Computed values

crystal & symmetry & case & functional & remark & result \\
\hline
in-plane O_Te + V_Te pair in a suspended 2H-MoTe₂ monolayer & - & - & rev-vdW-DF2 & not checked against measurements & formation enthalpy of the neutral defect with respect to O₂(g) and Te(s) 0.38 eV \\
low-cristobalite SiO₂(101) with 4.9 single silanol groups per square nanometre & - & reaction O-H* + Ta(NMe2)5 → O-Ta(NMe2)4* + HNMe2 (first ligand exchange), 1.63 nm² cell & RPBE//r2SCAN+rVV10 & r2SCAN+rVV10 missed its lab check on barriers; a lower path may exist; the saddle may be that of another motion & ΔE‡ (from an intermediate) 0.60 eV; TS energy vs. separated reactants 0.62 eV; reverse barrier height with respect to the products in their adsorbed state 0.09 eV; energetic span of the reaction path, desorption included (largest rise from any state to a later one) 0.98 eV \\
CrB-type CaSi & Cmcm & averaged over orientations, single crystal with fully diffuse surfaces & RPBE + a Boltzmann size-effect model & not checked against measurements; its bulk resistivity comes from a calculation that missed its lab check & electrical resistivity at T = 295 K for a square cross-section interconnect line with 5 nm width 110 micro-ohm cm; electrical resistivity at T = 295 K for a square cross-section interconnect line with 10 nm width 75.3 micro-ohm cm; electrical resistivity at T = 295 K for a square cross-section interconnect line with 20 nm width 57.9 micro-ohm cm; electrical resistivity at T = 295 K for a square cross-section interconnect line with 50 nm width 47.7 micro-ohm cm \\
Si0.5Ge0.5(100)-(2×1), with one H on each dimer atom, after replacing 4.9 H per nm² by I & - & removal of one surface atom as SiI4(g), 1.23 nm² cell & HSE06//r2SCAN+rVV10 & not checked against measurements; an upper bound; one random arrangement of the alloy & E_removal (easiest site found, any ligands from the surface) 4.16 eV \\
(0001) face of ruthenium with 25% of its hcp hollows filled by oxygen in a 2×2 superstructure & - & C atom (bonded to 3 H and Pt; one of 2 alike) of intact adsorbed Pt(MeCp)Me3, coverage 0.99 per nm² & PBEsol ΔSCF on r2SCAN+rVV10 geometries & not checked against measurements; partly dissociated, with a bond stretched by over 18% & C 1s binding energy shift relative to C bonded to 3 H and Pt in gas-phase MeCpPtMe3, with the work function of the adsorbate-free surface added -0.10 eV \\
the reaction CCHCHCH(O)CC* → CCHCHCHO* + C2* on Mo(321) & - & - & rev-vdW-DF2 & not checked against measurements & energy of reaction with all species adsorbed separately -0.50 eV \\
monoclinic Hf₀.₅Zr₀.₅O₂, space group P21/c, with In on 12.5% and Nb on 12.5% of cation sites & - & stress-free, one quasi-random Hf12Zr12In4Nb4O64 cell & r²SCAN & not checked against measurements & smallest of the three pseudocubic lattice parameters 5.126 Å; middle pseudocubic lattice parameter 5.187 Å; long-axis lattice parameter of the pseudocubic cell 5.319 Å \\
alpha-Al₂O₃ & - & Ru in an interstitial position, net spin 1 μB at charge +1 and 2 μB at charge 0 & r²SCAN & the spin is unsure; such values missed their lab check & E(q = +1, Req of q = 0) − E(q = +1, Req of q = +1) 1.55 eV; Huang–Rhys factor S for relaxation in charge state +1 from the geometry of charge state 0 22; effective phonon energy ħΩ in charge state +1, along the +1/0 configuration coordinate 65 meV; E(q = 0, Req of q = +1) − E(q = 0, Req of q = 0) 1.59 eV; Huang–Rhys factor S for relaxation in charge state 0 from the geometry of charge state +1 23; effective phonon energy ħΩ in charge state 0, along the +1/0 configuration coordinate 61 meV \\
ZrHfO₄ & Cmmm & C in an interstitial position, with the pure elements as reservoirs & HSE & a lower state may be missing; not checked against measurements & formation energy (EF = Eg/2) 3.23 eV; favored charge state for the Fermi level at the gap center 4 e; defect formation energy at the valence band maximum (q = +4) -7.41 eV; defect formation energy at the valence band maximum (q = -2) 12.77 eV \\
Si-Si bond cleavage in Si(OH)₃-SiH₃ (a cluster model of silicon) by H₂F₃⁻ in aqueous solution & - & 3 further explicit waters, etchant at 1 mol/L, associative path & B3LYP-D4/C-PCM & this method missed its lab check & Gibbs free energy rise ΔG (25 °C, between the two barrier-defining points of ωB97M-V) 53.4 kJ/mol \\
monoclinic Ga₂O₃ & - & P dopant on an O site, on the 4i site with 3 Ga neighbours at a mean 1.87 Å, with the pure elements as reservoirs & HSE & not checked against measurements & formation energy (EF = Eg/2) 4.84 eV; favored charge state for the Fermi level at the gap center 1 e; defect formation energy at the valence band maximum (q = +1) 2.73 eV; defect formation energy at the valence band maximum (q = -1) 10.17 eV \\
second intermediate in the aqueous cleavage of the Si-Si bond of SiH(OH)-Si on an edge of a ten-atom cage cut from silicon and capped with H, as on a (100) face (a cluster model of silicon) by OH⁻ & - & 3 further explicit waters, etchant at 1 mol/L, associative path; at this point: with the bond broken and a new group on the center & ωB97M-V/SMD//B3LYP-D4 & - & intrinsic atomic orbital (IAO) charge on the Si center 1.25 e; IAO charge on the leaving Si -0.42 e \\
O-atom transfer RhCl₃(g) + N₂O(g) → RhOCl₃(g) + N₂(g) & - & - & ωB97X-D3(BJ) & - & bond distance d(N–O) (reactant 2, reacting bond) 1.18 Å; Mayer bond order in reactant 2 of the N–O bond involved in the reaction 1.74; N Hirshfeld charge (reaction site, second reactant) 0.22 e \\
SiH₃ adsorbed on the bare (110) facet of W & - & coverage 0.88 per nm², intact & r2SCAN+rVV10 & partly dissociated, with a bond stretched by over 18% & Q_Bader(adsorbate), net -0.57 e; ΔΦ -0.16 eV; absolute Hirshfeld spin moment of the adsorbate 0.00 μB \\
sinoite (Si₂ON₂) & - & Ga dopant on a Si site & DD-RSH-CAM & a further charge may be stable; a lower state may be missing; this method missed its lab check & q_max (stable charge states) 1 e; lower limit of the stable charge states -3 e \\
a-In-Ga-O (cation ratio In:Ga = 2:1) & - & In atom (with a share of the trapped electrons; neighbours O at 2.11, 2.17, 2.33, 2.37 and 2.44 Å; nearest metal Ga at 2.60 Å; 2.51 Å from the defect) at interstitial H (charge -1; as a hydroxyl; nearest metals In at 2.4 Å, In at 2.5 Å, In at 2.6 Å, Ga at 2.8 Å and In at 3.1 Å) & r2SCAN ΔSCF & not checked against measurements; a learned potential made the glass; the structure isn't a minimum in HSE06; it may ionize in a larger cell; metals trap two of the electrons, and in HSE06 such forms are almost never as stable as charge +1; without the cell's charged background, about 0.2 eV higher per unit of positive charge & In 3d core-level shift (CLS) from the mean In binding energy in the pristine film -0.74 eV \\
gas-phase reaction P(OtBu)3 → P(OH)(OtBu)2 + Me2C=CH2 & - & - & ωB97M(2)//PBE0-D3(BJ) & not checked against measurements & Δ‡H at 298 K (one step) 214.5 kJ/mol \\
FeCl2(10-14) & - & reaction Fe(PMe3)* + 2 Cl* → Fe vacancy + FeCl2(PMe3)(g) at a top Fe atom (originally bonded to 5 Cl), 1.50 nm² cell & r2SCAN+rVV10 & not checked against measurements; includes a rearrangement of the surface; the vacancy's form may be peculiar to r2SCAN+rVV10 & desorption energy (E_des) of the etch product 2.25 eV \\
[Si(C₂O₄)(OH)₄]²⁻ in aqueous solution & - & octahedral, singlet, ligand bound by 2 carboxyl O; ligand, in any protonation state: oxalate & B3LYP-D4/C-PCM with no outer waters & - & r(O–H) for the most positive H 0.966 Å; zero-point energy correction 218.4 kJ/mol; coordination number of Si 6 \\
gas-phase reaction InCl2(NEt2) → InHCl2 + EtN=CHMe & - & - & ωB97M-V//PBE0-D3(BJ) in PySCF & not checked against measurements & Δ‡H at 298 K (one step) 140.9 kJ/mol \\
amorphous In-Ga-Zn-O (In:Ga:Zn = 2:1:1) & - & Ga atom (bonded to 4 O; 3.80 Å from the defect) at interstitial H (charge +1; as a hydroxyl; nearest metals Ga at 2.5 Å, Zn at 2.6 Å, In at 2.7 Å, Zn at 2.8 Å and In at 3.0 Å) & LAK on r2SCAN geometries & such values missed their lab check; a learned potential made the glass; includes a lasting rearrangement of the glass & nuclear quadrupole coupling constant C_Q of ⁷¹Ga 11.6 MHz \\
a free-standing (101) film of 8 cation layers cut from polar orthorhombic (Pca21) ZrO2 & - & polar axis c, with 1 NH3 taken up on each face per 37 Å² cell & r2SCAN+rVV10 & not checked against measurements; it may have no barrier to the lower form; only metastable & vertical distance from cation layer 7 to cation layer 8, counted from the surface with positive bound charge 1.674 Å \\
clean (111) surface of copper & - & reaction [C12H28NSi]* + HfCl4 → Cl* + [C12H28NSi]HfCl3* at a full inhibitor layer of (dimethylamino)dimethyl(octyl)silane (bound by SiMe2(nOct)(NMe2) → SiC12H28N* + ½ H2; 1.3 per nm²), 1.48 nm² cell, gas at 10 Pa & transition-state theory on optB88-vdW//r2SCAN+rVV10 & not checked against measurements; with estimated vibrations & log10(k/s⁻¹) from the adsorbed state at 250 °C 2.4 \\
adlayer of acac on Si-terminated CoSi2(111) & - & 1.49 nm² cell, acac: acetylacetonate & rev-vdW-DF2 & not checked against measurements; the surface itself rearranges; the thin slab's top layer has slid & mean formation energy per adsorbate at 4.7 per nm², referenced to CH₄(g), H₂O(g) and H₂(g) 4.74 eV; mean formation energy per adsorbate at 5.4 per nm², referenced to CH₄(g), H₂O(g) and H₂(g) 5.01 eV \\